formula, symmetry, functional, remark, speed of sound (longitudinal) [km s⁻¹], transverse sound velocity [km s⁻¹], mean acoustic wave velocity [km s⁻¹], Debye temperature [K], glass limit of κ_lat [W/(m K)]
rhombohedral C₂Cs₂NaO₆, "R3̄m, No. 166", r²SCAN, "metallic, and in good metals electrons carry most of the heat", 3.11, 1.42, 1.61, 188, 0.51